Calculated properties

Q: What does r2SCAN give for substitutional Ta on Co sites at the Σ11 (113)[11̄0] STGB in fluorite CoSi₂ (solute coverage of 1.07 nm⁻²) (remark: not checked against measurements)?
A: The segregation energy from the same sort of site in bulk CoSi2 (negative if bound) (most stable site) is -2.31 eV.